[DFT (PBEsol)] ZrO2 (Pca21), (100) surface, 10.5 Å film (remark: doubtful: the cells may differ in a second way, such as a distortion that only some of them made, so their differences needn't come from the stated change): nearest-neighbor distance averaged over all atoms = 2.029 Å, shortest interatomic distance = 2.019 Å
[DFT (PBE)] α-LiAlO2 (R-3m), (11-20) surface, 4.2 Å film: nearest-neighbor distance averaged over all atoms = 1.866 Å, film thickness t from the outermost nuclear positions = 2.831 Å, shortest interatomic distance = 1.758 Å
[DFT (PBEsol)] Ir2Cu (I4/mcm), (101) surface, 7.1 Å film: nearest-neighbor distance averaged over all atoms = 2.487 Å, film thickness t from the outermost nuclear positions = 6.375 Å, shortest interatomic distance = 2.432 Å
[DFT (r2SCAN)] Li2GeO3 (lithium metagermanate) (Cmc2_1, No. 36), (100) face, film thickness 9.7 Å: nearest-neighbor distance averaged over all atoms = 1.788 Å, film thickness t from the outermost nuclear positions = 7.907 Å, shortest interatomic distance = 1.708 Å